Calculated properties

At the hybrid DFT (HSE06) level, LiZn2ScSe4 (I-42m) shows a formation energy of -1.22 eV per atom. As measured, Cs2ZrCl6 (Fm-3m) has a formation enthalpy of -1992 kJ/mol (298 K). According to r2SCAN+rVV10, Cs2ZrCl6 (P-3m1) has a formation energy of -2.40 eV per atom. According to hybrid DFT (HSE06), AgNa<sub>2</sub>AsTe<sub>4</sub> (I-4, no. 82) has a formation energy of -0.39 eV per atom. At the RPA@r2SCAN level, the calcium cadmium bromide CaCdBr<sub>2</sub> (R-3m, no. 166) shows a formation energy of -1.62 eV per atom. At the DFT (r2SCAN) level, the manganese cadmium selenide MnCd<sub>3</sub>Se<sub>4</sub> (P-42m, no. 111) shows a formation energy of -0.81 eV per atom. At the DFT (PBEsol) level, AgZnSbO4 (I-4) shows a formation energy of -0.95 eV per atom. At the TPSS level, RhAl<sub>3</sub> intermetallic (P6<sub>3</sub>/mmc, no. 194) shows a formation energy of -0.60 eV per atom. At the AM05 level, Al<sub>3</sub>GaP<sub>3</sub>As (Amm2, no. 38) shows a formation energy of -0.46 eV per atom. According to r2SCAN+rVV10+SOC, CaSrNI (P-3m1, no. 164) has a formation energy of -1.47 eV per atom. According to hybrid DFT (HSE06), KCaP (P-62m) (remark: doubtful: it includes the strain energy of another functional's geometry) has a formation energy of -0.51 eV per atom. At the DFT (PBEsol) level, In4AlAs2Bi3 (Imm2) shows a formation energy of -0.02 eV per atom. At the PET-OMat-S (machine-learned potential) level, Pb<sub>2</sub>Cd<sub>2</sub>PSb<sub>3</sub> (C2, no. 5) shows a formation energy of 0.08 eV per atom. When La2Se3 (cubic, I-43d) is measured, the formation enthalpy is -933 kJ/mol (298 K). According to MACE-MPA-0+D3(BJ) (machine-learned potential), the lanthanum selenide La<sub>2</sub>Se<sub>3</sub> (Pnma, no. 62) has a formation energy of -2.12 eV per atom. According to optB88-vdW, the zirconium hafnium niobium nitride ZrHfNbN<sub>3</sub> (P3m1, no. 156) (remark: doubtful: it includes the strain energy of another functional's geometry) has a formation energy of -1.74 eV per atom. According to DFT (r2SCAN), Ba2ZnIn (P4/mmm) has a formation energy of -0.34 eV per atom. At the MS-PBEl level, WPt<sub>3</sub>Cu<sub>2</sub> intermetallic (P4/mmm, no. 123) shows a formation energy of -0.24 eV per atom.